Relaxed structures from a DFT study of a recoiling O atom in InGaZnO4; layered, Ga/Zn-ordered structure, axes b < a < c, bonded to 3 In and 1 Zn, 182-atom cell at 0 K, 38° from pointing at a bonded neighbour, on a line that passes 0.7 Å from the O atom 4.7 Å ahead

They can include metastable forms, forms that only their symmetry keeps from distorting, and reference structures, such as a clean host or a free molecule. Many lattices were held, and may come from another functional. Learned potentials proposed many of the starting structures, and made any amorphous part.

A supercell after a recoil (26 Ga, 26 In, 104 O and 26 Zn atoms), relaxed in r2SCAN:
182
Lattice="-9.5233 -3.3002 -8.601 7.7656 -6.6004 -8.5974 3.7603 -9.9006 8.5998" pbc="T T T"
Zn -0.769 -9.871 -15.885
O -3.687 -8.257 -14.003
O -0.813 -9.895 -13.897
In -2.739 -9.909 -12.965
In 0.159 -11.562 -12.938
In 0.103 -14.845 -12.841
In 0.147 -8.282 -12.822
O 1.087 -13.185 -11.838
O -1.797 -11.565 -11.844
O 1.095 -9.952 -11.813
O -4.615 -6.652 -11.818
O -1.804 -8.319 -11.718
O 3.977 -8.272 -11.712
Ga -1.832 -11.568 -10.007
Zn 0.974 -16.537 -9.837
Zn 0.97 -13.162 -9.843
Ga 3.942 -11.573 -9.779
Zn 1.044 -9.93 -9.821
Ga -1.788 -8.275 -9.802
Ga 3.963 -8.281 -9.775
Zn -4.645 -6.613 -9.832
Zn 1.075 -6.638 -9.835
Ga -7.547 -4.958 -9.781
O 2.942 -13.183 -9.617
O 3.019 -9.925 -9.577
O 3.04 -6.633 -9.573
O 0.035 -14.852 -9.496
O -2.695 -9.968 -9.519
O 5.828 -8.263 -9.472
O -2.689 -6.648 -9.54
O -5.683 -4.98 -9.472
O -5.638 -8.269 -9.425
O 0.038 -8.278 -9.444
O -0.108 -11.533 -9.339
O -1.783 -14.855 -7.626
O 3.883 -14.873 -7.558
O 3.95 -11.599 -7.639
O 3.984 -8.284 -7.64
O -1.783 -4.979 -7.591
O -7.538 -4.939 -7.639
O 0.966 -16.523 -7.542
O 0.959 -13.217 -7.547
O 0.981 -9.911 -7.477
O 6.747 -9.938 -7.508
O -1.801 -8.294 -7.542
O -4.748 -6.599 -7.472
O 0.986 -6.635 -7.494
O 6.772 -6.619 -7.522
O -4.727 -9.904 -7.378
Zn -2.802 -9.929 -7.428
Ga 5.846 -8.276 -7.352
Ga 0.066 -14.871 -7.296
Ga 0.067 -11.562 -7.252
Ga 5.809 -11.587 -7.33
Ga 0.056 -8.269 -7.266
Ga -5.667 -8.245 -7.281
Zn 2.965 -6.64 -7.252
Ga 0.092 -4.96 -7.327
Ga -5.676 -4.944 -7.339
Zn 2.925 -16.539 -7.206
Zn -2.806 -13.215 -7.238
Zn 2.911 -13.217 -7.174
Zn 2.967 -9.925 -7.239
Zn -2.785 -6.629 -7.165
O -1.815 -11.486 -6.935
O 0.088 -14.884 -5.36
O 5.81 -11.601 -5.389
O 5.821 -8.269 -5.411
O -5.675 -4.951 -5.389
O 0.104 -4.922 -5.404
O 5.819 -14.868 -5.337
O 0.273 -11.641 -5.338
O 2.966 -9.923 -5.252
O 8.686 -9.918 -5.293
O -5.68 -8.265 -5.327
O 0.063 -8.239 -5.316
O 2.96 -6.629 -5.263
O -2.857 -3.288 -5.268
O 2.924 -16.543 -5.226
O -2.885 -13.348 -5.248
O 2.946 -13.242 -5.207
O -2.802 -6.67 -5.174
In -1.784 -11.715 -4.496
In 6.762 -9.934 -4.35
In 1.057 -9.923 -4.288
In 1.075 -6.574 -4.287
In 3.926 -4.971 -4.269
In -1.85 -4.901 -4.306
In 1.038 -3.305 -4.252
In 1.03 -16.534 -4.24
In 6.778 -16.532 -4.238
In -1.844 -14.922 -4.215
In 3.91 -14.888 -4.211
In 1.072 -13.264 -4.166
In 6.773 -13.216 -4.212
In 3.911 -11.578 -4.21
In -4.85 -9.918 -4.169
In 3.914 -8.276 -4.24
In -4.749 -6.594 -4.243
In -4.748 -3.311 -4.223
In -1.76 -8.121 -3.952
O -0.993 -10.046 -3.502
O -0.874 -13.244 -3.257
O 4.922 -6.624 -3.267
O -0.767 -6.384 -3.254
O 4.881 -16.541 -3.216
O 4.883 -13.228 -3.204
O -3.714 -11.499 -3.245
O -6.731 -9.909 -3.226
O 4.915 -9.909 -3.227
O -0.87 -3.279 -3.25
O 1.992 -14.915 -3.076
O 7.717 -14.876 -3.119
O 1.999 -11.567 -3.096
O 7.694 -11.52 -3.113
O -3.807 -8.299 -3.136
O 1.962 -8.27 -3.118
O -3.784 -4.963 -3.127
O 2.031 -4.942 -3.12
O -1.228 -8.269 -1.59
Zn -0.748 -10.168 -1.465
Zn -0.913 -13.231 -1.266
Zn 4.839 -6.599 -1.317
Zn -0.918 -3.296 -1.276
Ga 7.701 -14.884 -1.183
Zn 4.851 -13.225 -1.216
Ga 2.037 -11.593 -1.167
Ga -3.763 -11.534 -1.236
Ga 7.709 -11.55 -1.17
Zn 4.842 -9.891 -1.238
Ga -4.083 -8.268 -1.203
Ga 1.986 -8.264 -1.172
Zn -0.749 -6.382 -1.248
Ga 2.039 -4.929 -1.187
Ga 1.98 -14.892 -1.132
O -4.817 -9.966 -1.055
O -4.683 -13.181 -1.044
O 1.072 -13.229 -0.978
O 6.826 -13.212 -0.979
O 1.119 -9.95 -0.994
O 1.165 -6.572 -0.95
O 1.062 -3.318 -0.959
O 9.55 -14.902 -0.867
O -1.918 -11.564 -0.922
O 3.877 -11.554 -0.865
O 6.839 -9.838 -0.876
O -1.966 -4.933 -0.873
O 3.835 -14.88 -0.841
O 3.849 -8.223 -0.847
O -2.321 -8.356 -0.651
O -3.762 -11.525 0.923
O 7.721 -14.879 0.98
O 2.007 -11.569 0.979
O 1.981 -8.268 0.983
O -1.032 -6.643 1.02
O 2.015 -4.953 1.013
O -1.011 -13.187 1.055
O 4.769 -13.203 1.073
O -1.011 -9.896 1.104
O 4.75 -9.894 1.095
Ga 9.578 -14.883 1.253
Zn 0.964 -13.206 1.343
Ga 3.858 -11.557 1.312
Ga -1.916 -11.533 1.291
Ga 3.834 -8.253 1.308
Zn 0.957 -6.598 1.349
Zn 0.968 -3.313 1.315
Zn 6.739 -13.213 1.354
Zn 0.958 -9.922 1.354
Ga -1.986 -8.278 1.352
O -1.944 -11.576 3.238
O 3.834 -11.554 3.238
O 6.704 -13.231 3.341
O 0.91 -9.919 3.344
O 3.825 -8.252 3.252
O 0.888 -6.6 3.341
In 1.902 -11.549 4.35
In 1.862 -8.267 4.335
In 4.777 -9.922 4.383
O 2.873 -9.892 5.361
O 5.74 -11.581 5.496
Zn 2.845 -9.915 7.343

A supercell after a recoil (26 Ga, 26 In, 104 O and 26 Zn atoms), relaxed in r2SCAN:
182
Lattice="-9.5233 -3.3002 -8.601 7.7656 -6.6004 -8.5974 3.7603 -9.9006 8.5998" pbc="T T T"
Zn -0.759 -9.86 -15.879
O -3.719 -8.281 -13.962
O -0.821 -9.92 -13.881
In 0.157 -11.566 -12.872
In -2.739 -9.909 -12.932
In 0.158 -8.271 -12.899
In 0.101 -14.842 -12.785
O 1.092 -13.198 -11.786
O -1.797 -11.555 -11.795
O 1.109 -9.921 -11.83
O -1.786 -8.29 -11.757
O -4.604 -6.648 -11.821
O 3.971 -8.275 -11.695
Ga -1.78 -11.576 -9.94
Ga -1.764 -8.268 -9.859
Zn 1.073 -6.642 -9.856
Zn 0.892 -16.505 -9.763
Zn 1.111 -13.235 -9.789
Zn 1.068 -9.929 -9.847
Ga 3.969 -8.288 -9.767
Zn -4.629 -6.673 -9.842
Ga 3.973 -11.62 -9.743
Ga -7.505 -4.912 -9.74
O 3.103 -13.303 -9.595
O -2.677 -9.943 -9.568
O 3.038 -9.947 -9.552
O 3.028 -6.644 -9.563
O 5.835 -8.228 -9.456
O -2.662 -6.652 -9.538
O -0.019 -14.81 -9.441
O -0.017 -11.557 -9.385
O -5.624 -8.303 -9.405
O 0.041 -8.286 -9.433
O -5.65 -5.062 -9.407
O 4.021 -14.9 -7.583
O 3.972 -11.59 -7.603
O 3.982 -8.279 -7.618
O -1.739 -4.997 -7.587
O -7.506 -4.931 -7.595
O 0.992 -13.211 -7.518
Zn -2.791 -9.921 -7.497
O 0.979 -9.917 -7.451
O 6.781 -9.878 -7.476
O -1.794 -8.301 -7.494
O 0.985 -6.639 -7.488
O 6.766 -6.588 -7.493
O 0.85 -16.501 -7.404
O -4.705 -9.927 -7.362
O -4.718 -6.658 -7.41
Zn 2.888 -16.514 -7.293
Ga 0.014 -14.833 -7.28
Ga 5.834 -11.519 -7.287
Ga 0.062 -8.275 -7.254
Ga 5.844 -8.242 -7.338
Ga -5.648 -5.01 -7.282
Ga 0.108 -4.974 -7.283
Zn 2.989 -13.273 -7.231
Zn -2.818 -13.187 -7.214
Ga 0.067 -11.568 -7.246
O -1.805 -11.504 -7.213
Zn 2.964 -9.93 -7.233
Ga -5.648 -8.278 -7.223
Zn -2.75 -6.624 -7.166
Zn 2.954 -6.64 -7.223
O 5.845 -14.866 -5.36
O 5.81 -8.254 -5.386
O 2.915 -16.525 -5.282
O 0.062 -14.841 -5.337
O 0.147 -11.629 -5.305
O 5.78 -11.521 -5.338
O -5.71 -8.313 -5.291
O 0.072 -8.211 -5.315
O -5.697 -5.01 -5.324
O 0.108 -4.944 -5.336
O -2.807 -13.276 -5.226
O 2.936 -13.224 -5.237
O 2.932 -9.911 -5.237
O 8.684 -9.918 -5.244
O -2.769 -6.611 -5.186
O 2.936 -6.62 -5.231
O -2.788 -3.3 -5.198
In 1.027 -16.518 -4.295
In 3.919 -14.883 -4.275
In 6.761 -13.202 -4.266
In 1.037 -9.911 -4.256
In 6.755 -9.908 -4.293
In 6.773 -16.525 -4.243
In -1.845 -14.908 -4.21
In 1.071 -13.247 -4.184
In -1.791 -11.708 -4.184
In 3.892 -11.563 -4.207
In 3.9 -8.269 -4.231
In -4.749 -6.604 -4.224
In 1.061 -6.585 -4.213
In 3.913 -4.973 -4.234
In -1.831 -4.923 -4.199
In -4.728 -3.326 -4.246
In 1.043 -3.3 -4.199
In -4.883 -9.922 -4.015
In -1.801 -8.138 -4.03
O -0.929 -9.937 -3.451
O -3.783 -11.581 -3.331
O -3.813 -8.244 -3.26
O 4.862 -16.539 -3.244
O -0.835 -13.295 -3.18
O 4.871 -13.22 -3.229
O -6.774 -9.913 -3.153
O 4.883 -9.89 -3.203
O 4.911 -6.629 -3.243
O -0.806 -6.515 -3.158
O -0.842 -3.289 -3.186
O 2.002 -14.914 -3.105
O 7.687 -14.866 -3.104
O 1.981 -11.556 -3.081
O 7.671 -11.524 -3.097
O 1.976 -8.26 -3.084
O -3.775 -4.964 -3.096
O 2.027 -4.945 -3.071
O -2.818 -9.927 -1.702
Zn 4.829 -6.643 -1.3
Ga 2.026 -14.901 -1.164
Ga 7.67 -14.882 -1.17
Zn -0.806 -13.374 -1.2
Zn 4.83 -13.195 -1.248
Ga 7.675 -11.534 -1.163
Zn 4.823 -9.878 -1.225
Zn -0.813 -6.445 -1.17
Zn -0.882 -3.267 -1.205
Ga 1.963 -11.544 -1.137
Ga -3.68 -11.42 -1.065
Zn -1.004 -9.937 -1.144
Ga -3.699 -8.424 -1.089
Ga 1.949 -8.256 -1.135
Ga 2.046 -4.92 -1.125
O 1.143 -13.254 -0.957
O 6.796 -13.202 -0.954
O -4.634 -13.132 -0.987
O 1.001 -9.902 -0.996
O 3.868 -14.878 -0.853
O 6.809 -9.831 -0.896
O 1.132 -6.56 -0.923
O 1.101 -3.283 -0.929
O 9.504 -14.905 -0.828
O 3.83 -11.532 -0.842
O -5.034 -9.93 -0.782
O 3.818 -8.232 -0.806
O -1.938 -4.88 -0.819
O -1.776 -11.867 -0.668
O -1.788 -7.975 -0.695
O 7.673 -14.872 1.017
O -3.727 -11.523 1.028
O 1.966 -11.549 0.986
O 7.684 -11.54 1.008
O 1.966 -8.263 1.01
O 2.041 -4.933 1.027
O 4.733 -13.202 1.101
O -1.01 -9.915 1.105
O 4.73 -9.893 1.148
Ga 9.532 -14.869 1.296
O -0.916 -13.325 1.298
Ga -1.852 -11.638 1.281
Ga 3.819 -11.554 1.307
Ga -1.871 -8.203 1.27
O -0.95 -6.505 1.279
Zn 1.028 -13.242 1.407
Zn 6.7 -13.199 1.385
Zn 0.931 -9.908 1.389
Ga 3.815 -8.248 1.354
Zn 1 -6.572 1.404
Zn 0.997 -3.286 1.37
O -1.902 -11.585 3.246
O 3.826 -11.566 3.251
O 3.782 -8.22 3.28
O 6.688 -13.225 3.375
O 0.923 -9.924 3.379
O 0.921 -6.596 3.397
In 4.773 -9.927 4.333
In 1.906 -11.551 4.418
In 1.851 -8.271 4.394
O 2.885 -9.899 5.393
O 5.758 -11.558 5.518
Zn 2.891 -9.869 7.382
